DFT results

[DD-PBE0 on HSE06 geometries] 3C-silicon carbide [F-43m, No. 216], boron substitutional on carbon neighboring a phosphorus substitutional on silicon, 3C polytype, charge +1, spin 1/2, about Cs symmetry, nucleus: C with 4 Si at 1.87 to 1.89 Å, 3.15 Å from the atom with the most spin, mean of 2 alike (remark: probably depends on the cell's size): isotropic ¹³C hyperfine coupling constant = 1.70 MHz, anisotropic ¹³C HFC A_aniso (A∥ = A_iso + 2A_aniso) = 2.67 MHz, N↑ − N↓ in the atom's Voronoi cell = 0.022 electrons
[HSE06] cubic diamond (carbon), boron at a substitutional site neighboring germanium at a substitutional site, charge 0, spin 1/2, about C3v symmetry, nucleus: C with 1 B at 1.54 Å and 3 C at 1.54 Å, 1.54 Å from the atom with the most spin, mean of 3 alike: isotropic ¹³C hyperfine coupling constant = 0.57 MHz, anisotropic ¹³C HFC A_aniso (A∥ = A_iso + 2A_aniso) = 5.08 MHz, N↑ − N↓ in the atom's Voronoi cell = 0.035 electrons, s contribution to the site's PAW-sphere spin magnetisation = 0.001 electrons, PAW-sphere p spin population of the atom = 0.019 electrons